Calculated properties

When Mg4CaGe3 (space group #123) (element: Ca) is calculated with PBEsol, harmonic, the root-mean-square displacement of Ca along one axis at 298 K by PBEsol is 0.140 Å.